Simulation summary

Calculations on the (010) surface of SrCa4S5 [C2/m] (8.1 Å film) with GGA-PBEsol yield an E_vac − E_CBM of 2.22 eV. Calculations on Fe2Co7Al3 intermetallic [Immm] with GGA-PBEsol (remark: doubtful) yield a DOS within ~0.4 eV of E_F of 0.663 states/eV per atom. With SG4, we obtain for a (10-10)-oriented surface of scandium zinc aluminum silicide (Sc3ZnAl3Si2) [P-62m] (17.4 Å thin film) (remark: doubtful: it includes the strain energy of another functional's geometry) a surface formation energy of 1.55 J m-2. With r²SCAN, we obtain for the neutral H interstitial (H_{i}) in Mn5BGe3 [P63/mcm] (36 atoms/cell) a DOS within ~0.4 eV of E_F of 0.364 states/eV per atom, a spin polarisation in the vicinity of the Fermi level of -19.85 %, a net spin magnetic moment per cell of 52.28 Bohr magnetons and a maximum atom-resolved spin moment of 2.908 Bohr magnetons. With HSE, we obtain for Sn replacing Mg (SnMg) (site 2 of 2) in β-MgMoO4 [C2/m] (1 out of 8) a length of lattice vector a of 10.51 Å, a lattice constant b of 9.261 Å, a unit-cell edge length c of 7.064 Å, a mean distance between the dopant and its 6 nearest neighbours of 2.382 Å and a relative variation of the volume per atom of 2.022 %. With vdW-DF-C09, we obtain for a neutral As interstitial (As_{i}) in strontium arsenide (SrAs) [Immm] (32-atom cell, Sr-rich growth conditions) (remark: doubtful: it includes the strain energy of another functional's geometry) an E_f of 1.88 eV. Calculations on a (110)-oriented surface of rubidium aluminum oxide (RbAlO2) [I-42d] (15.8 Å thin film) with rMS-RPBEl yield an E_vac − E_CBM of 1.04 eV. With r²SCAN, we obtain for Hg replacing Al (HgAl) (site 3 of 3) in indium gallium aluminum antimonide (InGaAl3Sb5) [P1] (1 out of 9) a length of lattice vector a of 4.418 Å, a lattice constant b of 6.263 Å, a unit-cell edge length c of 11.72 Å, a mean distance between the dopant and its 4 nearest neighbours of 2.780 Å and a relative variation of the volume per atom of 0.681 %. With MACE-MPA-0 (machine-learned potential), we obtain for MoCoNi intermetallic [P3m1] a K_0 of 201 GPa. With r2SCAN+SOC, we obtain for a neutral vacant Sb site (VSb) in calcium zinc antimonide (Ca5Zn2Sb) [Fmmm] (32 atoms/cell) a DOS within ~0.4 eV of E_F of 0.823 states/eV per atom. Calculations on a neutral Pd vacancy (next to 4 Au, 5 Pd and 3 Zr) in ZrPd6Au2 [C2/m] (36-atom cell, from the pure elements) with r²SCAN yield an E_f of 1.55 eV. Calculations on hafnium zirconium selenide (HfZr3Se8) [P1] with HSE (remark: doubtful: it includes the strain energy of another functional's geometry) yield a ΔE_mix vs. Pca21 ZrSe2 and Pca21 HfSe2 of -0.033 meV per atom. Calculations on a (001)-oriented surface of Fe2Co intermetallic [Fmmm] (11.9 Å thin film) with r²SCAN yield a magnetic moment of 2.43 Bohr magnetons per atom. Calculations on F substituting for O in RuO2 [P42/mnm] (1 in 16) with r²SCAN yield a DOS within ~0.4 eV of E_F of 0.575 states/eV per atom. With PET-OMat-S (machine-learned potential), we obtain for hafnium iridium aluminum silicide (Hf3IrAl3Si2) [P-62m] a modulus of rigidity (Hill average) of 66.50 GPa, an E_VRH of 172.8 GPa, a C11 of 207.1 GPa, a C12 of 107.0 GPa, a C13 of 106.6 GPa and a C33 of 236.3 GPa. Calculations on Zr replacing Nb (ZrNb) in niobium sulfide (NbS) [P-3m1] (1 out of 18) with HSE yield a substitution energy of -1.30 eV. With r²SCAN, we obtain for a (001)-oriented surface of Au5Ag2In3 intermetallic [C2/c] (5.2 Å thin film) a surface formation energy of 0.70 J m-2. Calculations on a neutral Ca interstitial (Ca_{i}) in CaNiCu4 intermetallic [P-6m2] (vs. pure elements, 36 atoms/cell) with GGA-PBEsol yield an E_f of 2.52 eV. With GGA-PBEsol, we obtain for a (001)-oriented surface of tin selenide (Sn3Se4) [C2/m] (18.6 Å thin film) a DOS within ~0.2 eV of E_F of 0.421 states/eV per atom. Calculations on V12Ga2NiPd intermetallic [Fm-3] with GGA-PBEsol yield a formation energy of -0.19 eV per atom. Calculations on Ga replacing Sb (GaSb) (site 2 of 3) in hexagonal Sb2Te (1 out of 24) with rev-vdW-DF2 yield a DOS within ~0.4 eV of E_F of 0.256 states/eV per atom. With GGA-PBEsol, we obtain for Os replacing Ru (OsRu) in RuSn2 intermetallic [I4/mcm] (1 out of 8) a substitution energy of 0.85 eV. With PET-OMat-S (machine-learned potential), we obtain for iron cobalt hafnium silicide (FeCoHfSi2) [I-4m2] a K_0 of 189 GPa. Calculations on SnSiGe2 [P-4m2] with HISS yield a calculated largest spacing between adjacent energy levels near the Fermi level of 0.627 eV and a calculated E_LUMO − E_HOMO of 0.627 eV.